Crystal & Symmetry & System & Theory & Remark & Result \\
\hline
SrLa2Ta2N6 & I4/mmm, no. 139 & electrons in the conduction band & r²SCAN+SOC & The undoped crystal's own electrons and holes change the coefficient by 10 μV/K or more up to 10¹⁹ per cm³ at 600 K and up to 10²⁰ at 900 K, and the second set's often at heavier doping and lower temperature too. Those values hang on the gap, and on giving electrons and holes the same relaxation time. r2SCAN usually makes a gap too narrow. HSE06 gives these bands a gap of 0.85 eV & thermopower at 600 K for a doping level of 1e+18 cm⁻³ -216 μV K⁻¹; thermopower at 600 K for a doping level of 1e+19 cm⁻³ -353 μV K⁻¹; thermopower at 600 K for a doping level of 1e+20 cm⁻³ -219 μV K⁻¹; thermopower at 600 K for a doping level of 1e+21 cm⁻³ -62 μV K⁻¹ \\
BaCa2In6O12 & P-6, no. 174 & free holes & HSE06+SOC & - & thermopower at 600 K for a doping level of 1e+18 cm⁻³ 817 μV K⁻¹; thermopower at 600 K for a doping level of 1e+19 cm⁻³ 618 μV K⁻¹; thermopower at 600 K for a doping level of 1e+20 cm⁻³ 420 μV K⁻¹; thermopower at 600 K for a doping level of 1e+21 cm⁻³ 224 μV K⁻¹ \\
Ga3AsTeSe2 & Cm, no. 8 & electrons in the conduction band & r²SCAN+SOC & The undoped crystal's own electrons and holes change the coefficient by 10 μV/K or more up to 10¹⁸ per cm³ at 600 K and up to 10¹⁸ at 900 K, and the second set's often at heavier doping and lower temperature too. Those values hang on the gap, and on giving electrons and holes the same relaxation time. r2SCAN usually makes a gap too narrow. HSE06 gives these bands a gap of 0.85 eV & thermopower at 600 K for a doping level of 1e+18 cm⁻³ -306 μV K⁻¹; thermopower at 600 K for a doping level of 1e+19 cm⁻³ -152 μV K⁻¹; thermopower at 600 K for a doping level of 1e+20 cm⁻³ -80 μV K⁻¹ \\
Sr2(NO3)(OH)3 & P-62m, no. 189 & free holes & HSE06+SOC & The holes are so heavy that they may hop rather than move in bands, which the calculation assumes & thermopower at 600 K for a doping level of 1e+18 cm⁻³ 860 μV K⁻¹; thermopower at 600 K for a doping level of 1e+19 cm⁻³ 661 μV K⁻¹; thermopower at 600 K for a doping level of 1e+20 cm⁻³ 463 μV K⁻¹; thermopower at 600 K for a doping level of 1e+21 cm⁻³ 266 μV K⁻¹ \\
Rb2O2H2SeCl4 & Cmc21, no. 36 & free holes & r²SCAN+SOC & - & thermopower at 600 K for a doping level of 1e+18 cm⁻³ 709 μV K⁻¹; thermopower at 600 K for a doping level of 1e+19 cm⁻³ 511 μV K⁻¹; thermopower at 600 K for a doping level of 1e+20 cm⁻³ 315 μV K⁻¹; thermopower at 600 K for a doping level of 1e+21 cm⁻³ 130 μV K⁻¹ \\
leiteite zinc metaarsenite & - & electrons in the conduction band & r²SCAN+SOC & - & thermopower at 600 K for a doping level of 1e+18 cm⁻³ -684 μV K⁻¹; thermopower at 600 K for a doping level of 1e+19 cm⁻³ -486 μV K⁻¹; thermopower at 600 K for a doping level of 1e+20 cm⁻³ -290 μV K⁻¹; thermopower at 600 K for a doping level of 1e+21 cm⁻³ -118 μV K⁻¹ \\
BaMgPF & P4/nmm & electrons & HSE06+SOC & - & thermopower at 600 K for a doping level of 1e+18 cm⁻³ -508 μV K⁻¹; thermopower at 600 K for a doping level of 1e+19 cm⁻³ -313 μV K⁻¹; thermopower at 600 K for a doping level of 1e+20 cm⁻³ -140 μV K⁻¹ \\
Heusler LiAg2In & Fm-3m & holes & r²SCAN+SOC & The undoped crystal's own electrons and holes change the coefficient by 10 μV/K or more up to 10²¹ per cm³ at 300 K, up to 10²¹ at 600 K and up to 10²¹ at 900 K, and the second set's often at heavier doping and lower temperature too. Those values hang on the overlap, and on giving electrons and holes the same relaxation time. r2SCAN can close a real gap & thermopower at 600 K for a doping level of 1e+18 cm⁻³ 0 μV K⁻¹; thermopower at 600 K for a doping level of 1e+19 cm⁻³ 0 μV K⁻¹; thermopower at 600 K for a doping level of 1e+20 cm⁻³ 0 μV K⁻¹; thermopower at 600 K for a doping level of 1e+21 cm⁻³ 0 μV K⁻¹ \\
Ba3In(BO3)3 & R-3 & holes & r²SCAN+SOC & The holes are so heavy that they may hop rather than move in bands, which the calculation assumes & thermopower at 600 K for a doping level of 1e+18 cm⁻³ 828 μV K⁻¹; thermopower at 600 K for a doping level of 1e+19 cm⁻³ 630 μV K⁻¹; thermopower at 600 K for a doping level of 1e+20 cm⁻³ 431 μV K⁻¹; thermopower at 600 K for a doping level of 1e+21 cm⁻³ 230 μV K⁻¹ \\
Sr2GaSbO6 & Fm-3m, no. 225 & free holes & r²SCAN+SOC & - & thermopower at 600 K for a doping level of 1e+18 cm⁻³ 796 μV K⁻¹; thermopower at 600 K for a doping level of 1e+19 cm⁻³ 598 μV K⁻¹; thermopower at 600 K for a doping level of 1e+20 cm⁻³ 400 μV K⁻¹; thermopower at 600 K for a doping level of 1e+21 cm⁻³ 207 μV K⁻¹ \\
DyAsS & Pnma, no. 62 & free holes & r²SCAN+SOC & The undoped crystal's own electrons and holes change the coefficient by 10 μV/K or more up to 10¹⁹ per cm³ at 300 K, up to 10¹⁹ at 600 K and up to 10²⁰ at 900 K, and the second set's often at heavier doping and lower temperature too. Those values, of which some even have their sign reversed, hang on the gap, and on giving electrons and holes the same relaxation time. r2SCAN usually makes a gap too narrow. In the DFT code and without spin-orbit coupling, HSE06 gives these bands a gap of 0.03 eV & thermopower at 600 K for a doping level of 1e+18 cm⁻³ -69 μV K⁻¹; thermopower at 600 K for a doping level of 1e+19 cm⁻³ -15 μV K⁻¹; thermopower at 600 K for a doping level of 1e+20 cm⁻³ 66 μV K⁻¹ \\
Na4BeAlSi4O12Cl & I-4 & holes & HSE06+SOC & The holes are so heavy that they may hop rather than move in bands, which the calculation assumes & thermopower at 600 K for a doping level of 1e+18 cm⁻³ 814 μV K⁻¹; thermopower at 600 K for a doping level of 1e+19 cm⁻³ 616 μV K⁻¹; thermopower at 600 K for a doping level of 1e+20 cm⁻³ 417 μV K⁻¹; thermopower at 600 K for a doping level of 1e+21 cm⁻³ 215 μV K⁻¹ \\
BiAsSe3 & P21/m, no. 11 & free holes & HSE06+SOC & - & thermopower at 600 K for a doping level of 1e+18 cm⁻³ 146 μV K⁻¹; thermopower at 600 K for a doping level of 1e+19 cm⁻³ 302 μV K⁻¹; thermopower at 600 K for a doping level of 1e+20 cm⁻³ 157 μV K⁻¹; thermopower at 600 K for a doping level of 1e+21 cm⁻³ 65 μV K⁻¹ \\
Y2Zr8O19 & P-4m2, no. 115 & free holes & HSE06+SOC & The holes are so heavy that they may hop rather than move in bands, which the calculation assumes & thermopower at 600 K for a doping level of 1e+18 cm⁻³ 751 μV K⁻¹; thermopower at 600 K for a doping level of 1e+19 cm⁻³ 553 μV K⁻¹; thermopower at 600 K for a doping level of 1e+20 cm⁻³ 354 μV K⁻¹; thermopower at 600 K for a doping level of 1e+21 cm⁻³ 157 μV K⁻¹ \\
KTbGeS4 & P21, no. 4 & free holes & r²SCAN+SOC & - & thermopower at 600 K for a doping level of 1e+18 cm⁻³ 655 μV K⁻¹; thermopower at 600 K for a doping level of 1e+19 cm⁻³ 457 μV K⁻¹; thermopower at 600 K for a doping level of 1e+20 cm⁻³ 262 μV K⁻¹; thermopower at 600 K for a doping level of 1e+21 cm⁻³ 96 μV K⁻¹ \\
SrAl2(P2O7)2 & P-1 & holes & HSE06+SOC & The holes are so heavy that they may hop rather than move in bands, which the calculation assumes & thermopower at 600 K for a doping level of 1e+18 cm⁻³ 797 μV K⁻¹; thermopower at 600 K for a doping level of 1e+19 cm⁻³ 599 μV K⁻¹; thermopower at 600 K for a doping level of 1e+20 cm⁻³ 400 μV K⁻¹; thermopower at 600 K for a doping level of 1e+21 cm⁻³ 204 μV K⁻¹ \\
Sr2IrTaO6 & C2/m, no. 12 & free holes & r²SCAN+SOC & - & thermopower at 600 K for a doping level of 1e+18 cm⁻³ 809 μV K⁻¹; thermopower at 600 K for a doping level of 1e+19 cm⁻³ 611 μV K⁻¹; thermopower at 600 K for a doping level of 1e+20 cm⁻³ 413 μV K⁻¹; thermopower at 600 K for a doping level of 1e+21 cm⁻³ 217 μV K⁻¹ \\
ZrNb3O6 & R-3, no. 148 & free holes & HSE06+SOC & - & thermopower at 600 K for a doping level of 1e+18 cm⁻³ 702 μV K⁻¹; thermopower at 600 K for a doping level of 1e+19 cm⁻³ 504 μV K⁻¹; thermopower at 600 K for a doping level of 1e+20 cm⁻³ 307 μV K⁻¹; thermopower at 600 K for a doping level of 1e+21 cm⁻³ 119 μV K⁻¹ \\
γ-lithium thiophosphate & - & electrons in the conduction band & r²SCAN+SOC & - & thermopower at 600 K for a doping level of 1e+18 cm⁻³ -686 μV K⁻¹; thermopower at 600 K for a doping level of 1e+19 cm⁻³ -488 μV K⁻¹; thermopower at 600 K for a doping level of 1e+20 cm⁻³ -293 μV K⁻¹; thermopower at 600 K for a doping level of 1e+21 cm⁻³ -111 μV K⁻¹ \\
3R-copper gallium oxide & - & electrons in the conduction band & r²SCAN+SOC & - & thermopower at 600 K for a doping level of 1e+18 cm⁻³ -495 μV K⁻¹; thermopower at 600 K for a doping level of 1e+19 cm⁻³ -299 μV K⁻¹; thermopower at 600 K for a doping level of 1e+20 cm⁻³ -125 μV K⁻¹ \\
Zn3SeS2 & Cc, no. 9 & electrons in the conduction band & r²SCAN+SOC & - & thermopower at 600 K for a doping level of 1e+18 cm⁻³ -360 μV K⁻¹; thermopower at 600 K for a doping level of 1e+19 cm⁻³ -175 μV K⁻¹; thermopower at 600 K for a doping level of 1e+20 cm⁻³ -55 μV K⁻¹ \\
MgAs2 & I4122, no. 98 & electrons in the conduction band & r²SCAN+SOC & - & thermopower at 600 K for a doping level of 1e+18 cm⁻³ -385 μV K⁻¹; thermopower at 600 K for a doping level of 1e+19 cm⁻³ -209 μV K⁻¹; thermopower at 600 K for a doping level of 1e+20 cm⁻³ -138 μV K⁻¹ \\
BiAsS3 & Pnma, no. 62 & electrons in the conduction band & HSE06+SOC & - & thermopower at 600 K for a doping level of 1e+18 cm⁻³ -558 μV K⁻¹; thermopower at 600 K for a doping level of 1e+19 cm⁻³ -361 μV K⁻¹; thermopower at 600 K for a doping level of 1e+20 cm⁻³ -175 μV K⁻¹; thermopower at 600 K for a doping level of 1e+21 cm⁻³ -50 μV K⁻¹ \\
Mg(NO3)2·2H2O & P21/c, no. 14 & free holes & HSE06+SOC & The holes are so heavy that they may hop rather than move in bands, which the calculation assumes & thermopower at 600 K for a doping level of 1e+18 cm⁻³ 850 μV K⁻¹; thermopower at 600 K for a doping level of 1e+19 cm⁻³ 651 μV K⁻¹; thermopower at 600 K for a doping level of 1e+20 cm⁻³ 453 μV K⁻¹; thermopower at 600 K for a doping level of 1e+21 cm⁻³ 254 μV K⁻¹ \\